Calculated properties

1. alpha-quartz SiO2 in P3221, Zr on Si's site next to interstitial Cu, charge +2, spin 1/2, about C1 symmetry, nucleus: Cu with 4 O at 1.88 to 2.28 Å, part of the defect and with the most spin: PBEsol on HSE06 geometries (remark: not checked against measurements; the sign means little, as η is near 1) ⁶³Cu NQCC (eQV_zz/h) 51.7 MHz
2. ordered In<sub>0.25</sub>Al<sub>0.75</sub>P in P-43m, Fe<sub>Al</sub>, chemically ordered alloy: r2SCAN with HSE06 band edges (remark: such peaks were too low in GaN; this method missed its lab check on levels) E<sub>em</sub> (radiative h⁺ capture, initial charge -1) 1.22 eV
3. an extra Ta atom in hydrogenated amorphous silicon carbonitride (SiCN:H) with 39% H, charge +2, Fermi level at mid-gap, mean over cells' lowest sites: r2SCAN meta-GGA (remark: not checked against measurements; the glass is a bond-switching model; the glass settled further in some cells) solution energy relative to bulk Ta 4.07 eV, solution energy with a gas-phase Ta atom as reference -3.85 eV
4. wurtzite zinc(II) oxide, (V<sub>O</sub>–Na<sub>Zn</sub>) defect complex, μ<sub>tot</sub>(q = 0) = 1 μB, μ<sub>tot</sub>(q = -1) = 0 μB: DD-r2SCAN (remark: one charge is never the lowest (negative U); such values missed their lab check) Franck–Condon energy E<sub>FC</sub> in final charge state 0, from the ground-state geometry of initial charge state -1 1.19 eV, electron–phonon coupling strength (Huang–Rhys factor) in charge state 0, from the geometry of charge state -1 71, ħω_eff, charge state q = 0, along the 0/-1 configuration coordinate 14 meV, Franck–Condon energy E<sub>FC</sub> in final charge state -1, from the ground-state geometry of initial charge state 0 1.09 eV, electron–phonon coupling strength (Huang–Rhys factor) in charge state -1, from the geometry of charge state 0 46, ħω_eff, charge state q = -1, along the 0/-1 configuration coordinate 20 meV
5. ZrO<sub>2</sub>/SiO<sub>2</sub>/Si(001), Si atom (bonded to 2 O at 1.63 to 1.64 Å and 2 Si at 2.32 to 2.36 Å; 5.8 Å from the defect's centre; 0.5 Å into the Si from the Si/SiO2 interface at the channel's upper face) at interstitial H (charge -1; 2.8 Å into the amorphous SiO2 from the Si/SiO2 interface at the channel's upper face) in a stack: HSE06 ΔSCF (remark: atoms' shifts narrowly missed their lab check; one small model of the interface; atoms move off their sites; the frozen core made Si's shifts 12% too large in test molecules) Si 2p binding energy shift with respect to the average in the interior of defect-free silicon 1.59 eV
6. gaseous TaF(OH), name: fluoro(hydroxo)tantalum: binary-encounter-Bethe (BEB) theory on G0W0 levels//ωB97X-D3(BJ) (remark: not checked against measurements; a ground state's spin is unsure) maximum total ionisation cross section by electron impact 9.07 Å², electron energy E<sub>max</sub> at peak ionization cross section 76 eV
7. scission of surface-bound CH<sub>2</sub>C(CH)CH<sub>2</sub> into surface-bound CH<sub>2</sub>CCH and CH<sub>2</sub> on the Hf/N termination of HfN(100): harmonic transition-state theory on rev-vdW-DF2 (remark: this method missed its lab check on barriers) log10 k<sub>f</sub>(200 °C) in s⁻¹ -3.9, log10 k<sub>f</sub>(300 °C) in s⁻¹ -0.9, log10 k<sub>f</sub>(400 °C) in s⁻¹ 1.2, lg(k<sub>rev</sub>/s⁻¹) at 300 °C, site-normalised, unit coverages 4.3
8. boron arsenide (BAs) in F-43m, tensile loading in the [210] direction, uniaxial stress state: r2SCAN meta-GGA (remark: not checked against measurements) ε<sub>eng</sub> at peak tensile stress 22.5 %
9. O diffusion toward the bulk at the Pd(111) surface, adsorbed oxygen at 10.1 atoms per nm² (6 per cell), only the most loosely bound atom below the surface, moving from its most favorable site at most 2.15 Å deep to the most favorable one between 2.15 and 4.3 Å deep: BEEF-vdW on rescaled rev-vdW-DF2 geometries (remark: not checked against measurements; a host atom moved far off its site; metastable, as a structure with a displaced host atom lies lower; the saddle leads to a state with another adatom moved; not the effective barrier, as the route passes a lower minimum that would trap the atom) transition-state energy relative to the initial state, excluding zero-point energy 1.17 eV
10. a single Pt adatom on monolayer MoSe2: r2SCAN+rVV10 (remark: this method missed its lab check on metal adatoms) adsorption energy relative to the free atom (negative = bound) -2.970 eV
11. ZnEt2 adsorbed on bare WC(0001), ending in W, molecular adsorbate, areal density 1.14 nm⁻²: r2SCAN+rVV10 (remark: this method missed its lab check; at best metastable, as a reacted form is lower in r2SCAN+rVV10) ΔE<sub>ads</sub> (negative means binding) -1.92 eV
12. amorphous In-Ga-Zn oxide (In:Ga:Zn = 2:1:2), In atom (bonded to 4 O; 3.83 Å from the defect) at an O vacancy holding one H (charge -1; as H on metal; the missing O was bonded to 1 In, 1 Ga and 1 Zn; nearest metals Ga at 1.8 Å, Zn at 1.9 Å, Zn at 2.5 Å, In at 2.7 Å and Ga at 3.6 Å): r2SCAN meta-GGA (remark: such values missed their lab check, which had only other elements; a learned potential made the glass; it may ionize in a larger cell; metals trap two of the electrons, and in HSE06 such forms are almost never as stable as charge +1) quadrupole coupling constant C_Q of ¹¹⁵In 216 MHz, quadrupolar asymmetry parameter η<sub>Q</sub> 0.35
13. FeF3(01-12) at its fivefold site, reaction Fe* + 3 F* + 2 Al(CH3)3(g) → Fe vacancy + FeF(CH3)2(g) + 2 AlF(CH3)2(g) at a top Fe atom (originally bonded to 5 F), 1.33 nm² cell: ωB97M-V//r2SCAN+rVV10 (remark: r2SCAN+rVV10 missed its lab check on which materials etch) overall reaction energy, normalized per atom removed 3.15 eV
14. wurtzite aluminum nitride in P6<sub>3</sub>mc, (Zr<sub>Al</sub>–Zr<sub>Al</sub>) defect complex, charge -1, spin 1/2, about Cs symmetry, nucleus: Al with 4 N at 1.88 to 1.90 Å, 5.4 Å from the atom with the most spin, mean of 2 alike: DD-PBE0 on HSE06 geometries (remark: the isotropic part lacks core polarization) isotropic component of the aluminum-27 hyperfine interaction 6.34 MHz, ²⁷Al dipolar hyperfine coupling b (A<sub>∥</sub> = a<sub>iso</sub> + 2b) 0.43 MHz
15. the reactant complex of the gas-phase oxidative addition NiCl2 + H2S → NiH(SH)Cl2, triplet: r2SCAN-D4//ωB97X-D3(BJ) (remark: not checked against measurements) enthalpy minus the summed enthalpies of the isolated reactants, all at 298 K -74.8 kJ mol⁻¹
16. β-silicon nitride, (Mg<sub>Si</sub>–B<sub>Si</sub>) defect complex, charge -2, spin 1/2, about Cs symmetry, nucleus: N with 1 B at 1.56 Å, 1 Si at 1.74 Å and 1 Mg at 2.00 Å, with the most spin: r2SCAN on HSE06 geometries (remark: in a test radical the isotropic part was over 25% off the all-electron value) ¹⁴N isotropic hyperfine coupling constant 50.2 MHz, nitrogen-14 anisotropic hyperfine parameter (A∥ − a)/2 37.4 MHz
17. bare Ir(111), C atom (in C10H9Co2O4; bonded to 2 C and 2 Co) of reacted dicobalt hexacarbonyl tert-butylacetylene (split into C10H9Co2O4 (on Ir), 2 × CO (on Ir) and H (on Ir)), coverage 0.63 per nm²: PBEsol ΔSCF on r2SCAN+rVV10 geometries (remark: its lab check passed, but had no case like this; other products may be lower) C 1s core-level binding energy (CLBE, Fermi-level reference, aligned to one measured peak) 283.70 eV
18. Si-terminated bare CoSi<sub>2</sub>(111) surface (outermost trilayer Si-Co-Si), surface Si atom (bonded to 3 Co and 3 Si, and to Cl of the adsorbate; level with the adsorbate-free surface's top heavy atom; one of 2 alike) beside intact adsorbed AlMeCl2, surface coverage 0.91 nm⁻²: r2SCAN+rVV10 (remark: at best metastable, as a reacted form is lower) shortest Si–Co bond length 2.25 Å, distance from Si to its farthest bonded Co neighbor 2.29 Å, d<sub>min</sub>(Si–Si) 2.56 Å, length of the longest silicon–silicon bond 2.61 Å, length of the Si-Cl bond to the adsorbed species 2.31 Å
19. free-standing (100) slab of polar orthorhombic (Pca21) Hf<sub>0.5</sub>Zr<sub>0.5</sub>O<sub>2</sub> with 6 cation layers, polar axis c, Hf and Zr in alternate planes, 1×2 cell, bare, doped with 1 Y for Hf and 1 interstitial H per 51 Å² cell, dopants in the second cation layer at the face with the lower vacuum level before doping: LDA on r2SCAN+rVV10 geometries (remark: not checked against measurements; includes a move of the H to the surface) Y substitution energy, bixbyite Y<sub>2</sub>O<sub>3</sub> and H<sub>2</sub>O in, monoclinic HfO<sub>2</sub> out -1.172 eV per Y, vacuum-level shift on doping at the face where the level was initially higher minus that at the face where it was initially lower 1.45 eV
20. otherwise clean Si(001)-2×1, with one Ge atom in the nearest like top site that isn't bonded to the site, reaction SiH2Cl* → SiH2* + Cl* (decomposition of an adsorbed fragment; the group's Cl moves to a surface Si atom that is three or more bonds from its site, and its Si atom bonds to a surface Si atom that is two bonds from its site) at the two atoms of one dimer (Si-SiH2Cl and Si-Cl), 2.36 nm² cell: HSE06-D3(BJ)//r2SCAN+rVV10 (remark: not checked against measurements; the reference surface relaxed to a lower form) E<sub>rxn</sub> to the product, at the best site located -0.73 eV
21. Cu(C<sub>2</sub>H<sub>2</sub>N<sub>3</sub>)(C<sub>2</sub>H<sub>3</sub>N<sub>3</sub>)(H<sub>2</sub>O)<sub>3</sub>⁺ (aq), square pyramidal, doublet, ligand bound by 2 ring N, protonated at ring N; ligand, in any protonation state: 1,2,4-triazole: B3LYP-D4/C-PCM with no outer waters highest harmonic vibrational frequency 3838 cm^-1
22. diamond-cubic germanium, (Sn<sub>Ge</sub>–N<sub>Ge</sub>) defect complex, at the measured lattice, charge 0, C3v symmetry, local vibrational mode: the 2nd highest of 2, 2-fold degenerate: r2SCAN meta-GGA isotopic shift in harmonic frequency on replacing the defect's ¹⁴N with ¹⁵N -10.7 cm^-1
23. HO<sub>2</sub>⁻-mediated scission of Ti-N in Ti(OH)<sub>3</sub>-NH<sub>2</sub> (oxidised-surface cluster model of Ti nitride) in water, without breaking the O-O bond of HO<sub>2</sub>⁻, 3 extra explicit H2O, [etchant] = 1 M, incoming ligand coordinates to the metal first: ωB97M-V/SMD//B3LYP-D4 (remark: this method missed its lab check; includes the metal's uptake of water; the metal may hold too few waters) electronic energy of TS1 (Ti–O bond formation and 2 H transfers) relative to the separated reactants -72.7 kJ mol⁻¹, second-step (Ti–N bond scission) transition-state electronic energy relative to the reactants at infinite separation -95.8 kJ mol⁻¹
24. zinc blende ZnSe, B<sub>Se</sub>, defect conc. 1E20/cm3, q = -1, 2 unpaired e⁻, excl. free-carrier scattering: HSE06 (partly with r2SCAN force constants) + T-matrix and Boltzmann transport (remark: the same calculation in r2SCAN missed its lab check on dopants that give free carriers; the defect's scattering is probably a little low; leaves out scattering by the defect's spin or reorientation; from a small supercell, whose images affect the defect strongly) mode-averaged phonon-defect scattering rate at 0.5 THz with only the interatomic force constants (IFCs) perturbed 0.037 ns⁻¹, mode-averaged phonon-defect scattering rate at 1 THz with only the interatomic force constants (IFCs) perturbed 0.76 ns⁻¹, mode-averaged phonon-defect scattering rate at 1.5 THz with only the interatomic force constants (IFCs) perturbed 9.1 ns⁻¹, mode-averaged phonon-defect scattering rate at 2 THz with only the interatomic force constants (IFCs) perturbed 39 ns⁻¹, mode-averaged phonon-defect scattering rate at 3 THz with only the interatomic force constants (IFCs) perturbed 42 ns⁻¹
25. 4H-silicon carbide, (Ti<sub>Si</sub>–Mg<sub>Si</sub>) defect complex, 4H polytype, q = 0, S = 1, Si(k)–Si(k) sites, near-C1 symmetry: r2SCAN on HSE06 geometries (remark: such values missed their lab check; the ground state is unsure; not corrected for spin contamination) spin-spin dipolar zero-field splitting parameter D 1371 MHz, magnitude of the spin-spin contribution to the fine-structure parameter E 351 MHz
26. bare amorphous InGaZnO4, reaction ZrCl4 → ZrCl3* + Cl* (dissociative adsorption), 1.16 nm² cell: rev-vdW-DF2//r2SCAN+rVV10 (remark: not checked against measurements; one patch of a glass that a learned potential made) E(pre-reaction complex) − E(surface) − E(gas-phase reactant) -3.23 eV, reaction energy relative to the separated reactants -2.89 eV, reaction energy from the separated reactants to the product, at the best site found -3.30 eV
27. interstitial Re in amorphous Ta<sub>4</sub>N, geometry-optimized from the largest cavities, site average: r2SCAN meta-GGA (remark: a learned potential made the glass) Re Bader charge in the transition state for the lowest-barrier migration hop -1.30 e, atoms-in-molecules (AIM) volume of Re at the saddle of the easiest diffusion jump 21.8 Å^3, μ(Re) at the saddle point, lowest-barrier hop 0 μ_B, nearest-neighbor distance of Re at the saddle point of the lowest-barrier hop 2.39 Å
28. SiHCl<sub>3</sub>* → SiHCl<sub>2</sub>* + Cl* on the Si-terminated tetragonal WSi<sub>2</sub>(112) surface with 4.8 CH<sub>3</sub>/nm² preadsorbed, surface cell area 1.24 nm²: harmonic transition-state theory on optB88-vdW//rev-vdW-DF2 (remark: the same calculation in rev-vdW-DF2 missed its lab check on clean surfaces' barriers; the barrier may be too high, as the path starts above the reactants' lowest state; the layer rearranges into a higher form than its reference, and a lower one may exist) log10 k<sub>f</sub>(200 °C) in s⁻¹ -5.1, log10 k<sub>f</sub>(300 °C) in s⁻¹ -2.2, log10 k<sub>f</sub>(400 °C) in s⁻¹ -0.1, log10 of the reactive sticking coefficient at 300 °C, neglecting site blocking by the layer -15.2
29. cubic ZnS (F-43m) doped with Al on 1.56% of the Zn sites (4.0×10²⁰ cm⁻³), periodic charge-neutral doping, pristine r2SCAN lattice constants, SOC not included: TASK on r2SCAN geometries (remark: not checked against measurements) rigid-band E<sub>F</sub> − E<sub>CBM</sub> of the pure host at equal electron concentration 0.638 eV, density of states at the Fermi energy for a rigid-band model of the pristine host with equal electron density 1.2e+21 per eV per cm³
30. niobium mononitride (NbN) in P-6m2, Ti diffusion by exchange with a vacancy, substituting for Nb, as a complex with a vacant Nb site: r2SCAN meta-GGA Bader charge on Ti at the saddle point 1.62 e, Ti magnetic moment at the saddle point 0 μ_B, relaxation volume at the saddle point -4.4 Å^3, nearest titanium-nitrogen distance at the transition state 2.20 Å
31. zirconium diboride (ZrB<sub>2</sub>) in P6/mmm, Ta<sub>Zr</sub>, rich limits from the elemental reference phases or the onset of spontaneous vacancy formation, neglecting secondary compound phases: PBEsol on r2SCAN geometries (remark: not checked against measurements; may not be converged with the cell's size) dissolution energy of Ta from bulk Ta (Zr-rich) 0.90 eV, dissolution energy of Ta from bulk Ta (B-rich) -2.34 eV
32. LaAlO<sub>3</sub> glass, reaction La-O + H2 → La-H + H-O of one molecule with one La-O bond, one site picked for a low TS, d(La–O) = 2.4 Å, CN(attacked La) = 7 O, CN(leaving O) = 1 Al + 2 La, angles to the bond at O = 102°, 125°: rev-vdW-DF2 on r2SCAN+rVV10 geometries (remark: the same calculation in r2SCAN+rVV10 missed its lab check on reaction energies; a learned potential made the glass; other bonds change too; the search is unsure in glasses with a metal) energy change on reaction, starting from the free gas and the gas-free glass (negative when favoured) 0.16 eV